Cu2MnZrS4 (Fmm2); r2SCAN meta-GGA; computed widest gap in the density of states around EF: 1.405 eV; computed HOMO-LUMO gap: 1.405 eV
Sr5Pb3F (Fmmm), O substituting for F, 1 in 4; r²SCAN+rVV10; substitution energy E_sub: 1.15 eV
InGa3As4 (Pm), Te substituting for As (site 3 of 4), 1 in 16; GGA-PBEsol; computed HOMO-LUMO gap: 0.000 eV
Y2ScAg3S6 (P31m, trigonal); WC (remark: doubtful: it includes the strain energy of another functional's geometry); ΔHf: -1.32 eV per atom
Hf3Cu2Zn3 (P-62m, hexagonal), Cd_Cu, 1 out of 6; OFR2; DOS near EF (about ±0.4 eV): 0.711 states/eV per atom
SrAg3Ga2(110) surface (C2/m, monoclinic), 8.2 Å thin film; HSE06 hybrid DFT; electron work function: 3.23 eV
V5Cr(10-10) surface (P6_3/mmc, hexagonal), 8.5 Å thin film; r²SCAN+rVV10; DOS near EF (about ±0.2 eV): 1.056 states/eV per atom
NbCo (P63/mmc), (10-10) surface, 12.9 Å film; DFT-LDA; DOS near EF (about ±0.2 eV): 1.354 states/eV per atom
Hf4SnC2Bi (P-6m2), neutral Bi-on-Sn antisite, 32-atom cell, from the pure elements; r2SCAN meta-GGA; ΔEf: 0.69 eV
TaMn4Ru (F-43m, cubic), neutral V_Ru, periodic cell with 24 atoms; r2SCAN meta-GGA (remark: doubtful: the average over energy may be far from the value at the Fermi level itself, and can even change the other way); DOS near EF (about ±0.4 eV): 1.200 states/eV per atom
Zr2Sn(100) surface (P4/nmm, tetragonal), 10.2 Å thin film; r²SCAN+rVV10; computed band-gap energy: 0.00 eV
thortveitite-type Ca2As2O7, H_O (site 1 of 3), 1 out of 21; GGA-PBEsol; total magnetic moment per cell: 1 μ_B; highest spin moment of any atom: 0.082 μ_B
MgHg2Zn2Te5 (Imm2); GGA-PBEsol; ΔHf: -0.37 eV per atom
ordered Hg0.625Zn0.375Te (P1, triclinic), Bi_Te (site 2 of 8), 1 out of 16; r2SCAN meta-GGA; a: 4.472 angstrom; length of lattice vector b: 10.23 angstrom; c-axis length: 11.98 angstrom; average bond length at the dopant site (4 nearest neighbors): 2.813 angstrom; relative change in mean atomic volume: 0.243 %
EuGa4 (I4/mmm), neutral Ga-on-Eu antisite, 25-atom cell; HSE06 hybrid DFT; spin polarization P close to the Fermi level: 5.69 %; total magnetic moment per cell: 27.91 μ_B; highest spin moment of any atom: 6.964 μ_B
TaS2 (R-3m, rhombohedral); r²SCAN+rVV10; DOS near EF (about ±0.4 eV): 0.436 states/eV per atom
Li2RhGa (F-43m), neutral Rh vacancy, 32-atom cell; r2SCAN meta-GGA; DOS near EF (about ±0.4 eV): 0.326 states/eV per atom
AuCuSi2 (P2/m, monoclinic); GGA-PBEsol; a: 3.873 angstrom; length of lattice vector b: 4.100 angstrom; c-axis length: 4.368 angstrom
romarchite (SnO), Br_O, 1 out of 16; optB86b-vdW (remark: doubtful: it includes the strain energy of another functional's geometry); substitution energy E_sub: 4.05 eV
Ti5Mo(001) surface (P-1, triclinic), 19.8 Å thin film; HSE06 hybrid DFT; computed band-gap energy: 0.00 eV
Sr3Ca4Zn (P4/mmm), (110) surface, 8.2 Å film; GGA-PBEsol; computed band-gap energy: 0.00 eV
Hg2CuTi-type Mn2CoGe, Mg_Mn (next to 4 Ge and 4 Mn), dopant: Mg, 6.25%; GGA-PBEsol (remark: doubtful); DOS near EF (about ±0.4 eV): 0.703 states/eV per atom; spin polarization P close to the Fermi level: 63.87 %; total magnetic moment per cell: 25 μ_B; highest spin moment of any atom: 2.782 μ_B
Cu2ZnO4 (R3m, rhombohedral); HSE06 hybrid DFT; DOS near EF (about ±0.4 eV): 0.225 states/eV per atom
NbPd14Al (P4/mmm, tetragonal); r²SCAN+SOC; DOS near EF (about ±0.4 eV): 0.906 states/eV per atom
Cs2TcBr4I2 (I4/mmm), (100) surface, 7.8 Å film; rev-vdW-DF2; electron work function: 5.43 eV
FeZn2 (I41/amd); MACE-MPA-0 (machine-learned potential); lowest q = 0 optical phonon frequency ν_opt (minus sign if imaginary): 80.42 1/cm
Mg3BN3 (P4/mmm, tetragonal); mBJ; computed widest gap in the density of states around EF: 1.152 eV; computed HOMO-LUMO gap: 1.152 eV
Ba3Ir4Ge16 (Fmmm, orthorhombic), Sr_Ba (18-fold site), 1 out of 6; r2SCAN meta-GGA; DOS near EF (about ±0.4 eV): 0.422 states/eV per atom
Zn3SSeTe (Imm2), (100) surface, 4.0 Å film; r2SCAN meta-GGA; computed band-gap energy: 2.36 eV
KTe (P-62m), Sr substituting for K (site 1 of 2), 1 in 18; r2SCAN meta-GGA; a: 9.543 angstrom; c-axis length: 6.441 angstrom; average bond length at the dopant site (6 nearest neighbors): 3.341 angstrom; relative change in mean atomic volume: -1.889 %
NbPd, (101)-cut slab, ~9 Å slab cut parallel to {111} of the cubic parent structure, with Mn occupying the outermost Nb sites; r2SCAN meta-GGA; electron work function: 4.14 eV
La3NTeSe(110) surface (P2_1/m, monoclinic), 7.6 Å thin film; PET-OMat-S (machine-learned potential); E_surf: 0.60 J/m²